Calculated properties

electron-induced cleavage of a free W(CO)4(PF3) molecule into neutral W(CO)4, the PF3⁺ fragment ion and 2 outgoing electrons; r2SCAN-D4//ωB97X-D3(BJ) (remark: not checked against measurements); thermodynamic threshold energy at 0 K 12.85 eV
NbO + H⁻ channel of DEA to gaseous Nb(O)H; B2GP-PLYP-D3(BJ)//ωB97X-D3(BJ) (remark: not checked against measurements); thermodynamic threshold energy at 0 K 2.15 eV
electron-impact production of I⁺ from gaseous ZrI with neutral Zr and 2 free electrons in the final state; r2SCAN-D4//ωB97X-D3(BJ) (remark: not checked against measurements; includes a large, rough spin-orbit shift; a ground state's spin is unsure; an atom's spin-orbit lowering may be too small); thermodynamic threshold energy at 0 K 14.05 eV
Ge(NH2)3 + H⁻ channel of DEA to gaseous GeH(NH2)3; PBE0-D3(BJ)//ωB97X-D3(BJ) (remark: not checked against measurements); thermodynamic threshold energy at 0 K 2.69 eV
gas-phase dissociative ionization e⁻ + BH2(OiPr) → BH2 + OiPr⁺ (rearranged) + 2 e⁻; r2SCAN-D4//ωB97X-D3(BJ) (remark: not checked against measurements); thermodynamic threshold energy at 0 K 11.44 eV
dissociative ionization of gaseous IrOBr into IrO + Br⁺ + 2 e⁻ by electron impact; ωB97M-V//ωB97X-D3(BJ) (remark: not checked against measurements; unsure, as CCSD(T) disagrees; a ground state's spin is unsure); thermodynamic threshold energy at 0 K 15.02 eV
gas-phase dissociative electron attachment e⁻ + ZnMe(SiCl3) → ZnMe + SiCl3⁻; ωB97M-V//ωB97X-D3(BJ) (remark: not checked against measurements); thermodynamic threshold energy at 0 K 0.13 eV
gas-phase ion-pair formation e⁻ + RhCp(cod) → Rh(cod)⁺ + Cp⁻ + e⁻, cod: 1,5-cyclooctadiene; B2GP-PLYP-D3(BJ)//ωB97X-D3(BJ) (remark: not checked against measurements); thermodynamic threshold energy at 0 K 8.42 eV
gas-phase dissociative electron attachment e⁻ + SeMeCl → SeMe⁻ + Cl; ωB97M-V//ωB97X-D3(BJ) (remark: not checked against measurements); thermodynamic threshold energy at 0 K 0.96 eV
F⁻ + Si(NCO)⁺ ion-pair channel of gas-phase SiF(NCO) under electron impact; CCSD(T)//ωB97X-D3(BJ) (remark: not checked against measurements); thermodynamic threshold energy at 0 K 9.91 eV
GaHCl + Cl⁻ channel of DEA to gaseous GaHCl2; PBE0-D3(BJ)//ωB97X-D3(BJ) (remark: not checked against measurements); thermodynamic threshold energy at 0 K 0.75 eV
the gas-phase dissociative electron attachment e⁻ + GaCl(NH2) → GaCl + NH2⁻; PBE0-D3(BJ)//ωB97X-D3(BJ) (remark: not checked against measurements); thermodynamic threshold energy at 0 K 0.82 eV
e + YCl3(AsH3) → AsH3 + YCl3+ + 2e (dissociative ionization, gas phase); PBE0-D3(BJ)//ωB97X-D3(BJ) (remark: not checked against measurements); thermodynamic threshold energy at 0 K 11.16 eV
gas-phase dissociative electron attachment e⁻ + ZrMeCl → ZrMe⁻ + Cl; CCSD(T)//ωB97X-D3(BJ) (remark: not checked against measurements; a ground state's spin is unsure); thermodynamic threshold energy at 0 K 4.39 eV
the gas-phase dissociative ionization e⁻ + Hf(NH2)(NMe2) → Hf(NMe2)⁺ + NH2 + 2 e⁻; B2GP-PLYP-D3(BJ)//ωB97X-D3(BJ) (remark: not checked against measurements); thermodynamic threshold energy at 0 K 10.26 eV
ScClI + Cl⁻ channel of DEA to gaseous ScCl2I; CCSD(T)//ωB97X-D3(BJ) (remark: not checked against measurements); thermodynamic threshold energy at 0 K 1.83 eV
gas-phase dissociative ionization e⁻ + Zn(SMe) → Zn⁺ + SMe + 2 e⁻; CCSD(T)//ωB97X-D3(BJ) (remark: not checked against measurements); thermodynamic threshold energy at 0 K 10.34 eV
gas-phase dissociative electron attachment e⁻ + Ta(NtBu)(OH) → Ta(NtBu)⁻ + OH; r2SCAN-D4//ωB97X-D3(BJ) (remark: not checked against measurements); thermodynamic threshold energy at 0 K 4.64 eV
the gas-phase dissociative ionization e⁻ + Te(SiMe3)Cl → Te(SiMe3) + Cl⁺ + 2 e⁻; ωB97M-V//ωB97X-D3(BJ) (remark: not checked against measurements); thermodynamic threshold energy at 0 K 15.58 eV
gas-phase dissociative ionization e⁻ + Me2SO2 → CH3SO2 + CH3⁺ + 2 e⁻, parent molecule: dimethyl sulfone; PBE0-D3(BJ)//ωB97X-D3(BJ) (remark: not checked against measurements); thermodynamic threshold energy at 0 K 12.91 eV
gas-phase dissociative ionization e⁻ + Hf(MeCp)(NMe2)2 → Hf(NMe2)2 + MeCp⁺ + 2 e⁻; B2GP-PLYP-D3(BJ)//ωB97X-D3(BJ) (remark: not checked against measurements; a ground state's spin is unsure); thermodynamic threshold energy at 0 K 12.15 eV
gas-phase dissociative electron attachment e⁻ + MoO(OMe)2 → MoO(OMe)⁻ + OCH3; PBE0-D3(BJ)//ωB97X-D3(BJ) (remark: not checked against measurements; a ground state's spin is unsure); thermodynamic threshold energy at 0 K 2.78 eV
gas-phase dissociative electron attachment e⁻ + InMe2I → InMeI + CH3⁻; PBE0-D3(BJ)//ωB97X-D3(BJ) (remark: not checked against measurements); thermodynamic threshold energy at 0 K 2.59 eV
dissociative ionization of gaseous MoOBr2 into MoBr2 + O⁺ + 2 e⁻ by electron impact; PBE0-D3(BJ)//ωB97X-D3(BJ) (remark: not checked against measurements); thermodynamic threshold energy at 0 K 20.25 eV
the gas-phase ion-pair formation e⁻ + Ir(OH)2 → Ir(OH)⁺ + OH⁻ + e⁻; B2GP-PLYP-D3(BJ)//ωB97X-D3(BJ) (remark: not checked against measurements; a ground state's spin is unsure); thermodynamic threshold energy at 0 K 10.90 eV
the gas-phase dissociative ionization e⁻ + Zn(allyl) → Zn + allyl⁺ + 2 e⁻; r2SCAN-D4//ωB97X-D3(BJ) (remark: not checked against measurements); thermodynamic threshold energy at 0 K 8.41 eV
gas-phase dissociative electron attachment e⁻ + iPrCp → C8H10⁻ (SMILES CC(C)C1=CC=C[C]1) + H, parent molecule: isopropylcyclopentadienyl radical; B2GP-PLYP-D3(BJ)//ωB97X-D3(BJ) (remark: not checked against measurements); thermodynamic threshold energy at 0 K 3.07 eV
GeCl3⁻ formation through loss of neutral GeH3 in DEA to gaseous Ge(GeH3)Cl3; r2SCAN-D4//ωB97X-D3(BJ) (remark: not checked against measurements); thermodynamic threshold energy at 0 K -1.01 eV
the gas-phase ion-pair formation e⁻ + SiHMe → SiH⁺ + CH3⁻ + e⁻; CCSD(T)//ωB97X-D3(BJ) (remark: not checked against measurements); thermodynamic threshold energy at 0 K 10.97 eV
BH2(CO)⁻ formation by electron attachment to gas-phase BH3(CO) with loss of a neutral hydrogen atom; ωB97M-V//ωB97X-D3(BJ) (remark: not checked against measurements); thermodynamic threshold energy at 0 K 2.18 eV
the gas-phase dissociative ionization e⁻ + PdCl2(PMe3) → PdCl2 + PMe3⁺ + 2 e⁻; r2SCAN-D4//ωB97X-D3(BJ) (remark: not checked against measurements); thermodynamic threshold energy at 0 K 10.63 eV
gas-phase dissociative ionization e⁻ + SiCl2(PMe3) → SiCl2⁺ + PMe3 + 2 e⁻; CCSD(T)//ωB97X-D3(BJ) (remark: not checked against measurements); thermodynamic threshold energy at 0 K 10.68 eV